DFT results

MACE-MPA-0 (machine-learned potential) predicts that substitutional cerium on the scandium site (CeSc) in 2H-ScCuO2 (1/8 substitution) has an energy of substitution of 0.6 eV.

hybrid DFT (HSE06) predicts that NaCNS (Pnma) has a heat of formation of -0.4 eV atom⁻¹. Measurements on it find a formation enthalpy of -39.94 kcal/mol, or -0.433 eV/atom (298 K).

hybrid DFT (HSE06) predicts that substitutional tin on the antimony site (SnSb) in In5AsSb4 (I-4) (1/12 substitution) (remark: doubtful) has an energy of substitution of 1.2 eV.

hybrid DFT (HSE06) predicts that substitutional silicon on the aluminum site (SiAl) (site 3 of 3) in Ca2Pd3Al4Ge (P-4m2) (Si doping level: 12.5%) has a DOS near EF (about ±0.4 eV) of 0.361 states/eV per atom.

DFT-PBEsol predicts that Cr substituting for Sc (site 3 of 3) in B-type Sc2O3 (C2/m) (1 in 12) has a net spin magnetic moment per cell of 3 Bohr magnetons and a maximum atom-resolved spin moment of 2.458 Bohr magnetons.

DFT-PBEsol predicts that a (100) film of TaAsO5 (thickness t ≈ 10 Å (ordered-cell indices)) has a valence band maximum below the vacuum level of 7.7 eV.

MS0 predicts that substitutional rubidium on the barium site (RbBa) (4-fold site) in Ba3YSb3 (C2/c) (1/12 substitution) (remark: doubtful: it includes the strain energy of another functional's geometry) has an energy of substitution of 1.8 eV.

hybrid DFT (HSE06) gives a neutral aluminum-on-copper antisite defect (AlCu) (next to 3 Ag and 9 Cu) in Ag3Cu2Al3 (P3m1) (vs. pure elements, 32 atoms/cell) (remark: doubtful: it includes the strain energy of another functional's geometry) an E_f of -0.7 eV.

DFT (r2SCAN) gives Sn substituting for Mg in Ba2MgRuO6 (Fm-3m) (1 in 4) (remark: not the ground state; doubtful) an energy of substitution of 0.7 eV.

vdW-DF-cx gives a (10-10) film of Sr2Ag6Sn (about 10 Å thick (on the ordered crystal's own axes)) a work function of 2.5 eV.

hybrid DFT (HSE06) gives Ca2NCl (P63/mmc) an a of 3.646 angstrom, a unit-cell parameter c of 13.27 angstrom, a ρ_calc of 2.817 g cm⁻³, a mean NN distance of 2.568 angstrom and a minimum distance between any two atoms of 2.433 angstrom.

PBE0 predicts that a neutral Al vacancy in AuAlS2 (P42/m) (32-atom cell) has a calculated largest eigenvalue gap in the neighborhood of the Fermi level of 2.656 eV, a calculated gap between the highest occupied and lowest unoccupied levels of 1.389 eV, a net spin magnetic moment per cell of 3 Bohr magnetons and a maximum atom-resolved spin moment of 0.433 Bohr magnetons.

PET-MAD-S 1.6 (machine-learned potential) predicts that YAsTe (Pnma) has a volume per atom of 26 A^3/atom.

DFT (r2SCAN) gives a neutral strontium vacancy defect (VSr) in Sr3PdSn3Bi2 (P31m) (27-atom supercell) an average outward displacement of the defect's nearest neighbors of -0.049 angstrom and a maximum atomic displacement in the host lattice of 0.109 angstrom.

hybrid DFT (HSE06) gives a (11-20) film of KIrS2 (~11 Å thick, indexed on the ordered crystal's axes, outermost K replaced by Ag) a conduction band minimum below the vacuum level of 4.1 eV.

DFT-PBEsol predicts that substitutional manganese on the chromium site (MnCr) in ScCrO4 (Cmcm) (1/6 substitution) has a DOS near EF (about ±0.4 eV) of 0.382 states/eV per atom, a spin polarisation near the Fermi level of 88.51 %, a net spin magnetic moment per cell of 7 Bohr magnetons and a maximum atom-resolved spin moment of 1.475 Bohr magnetons.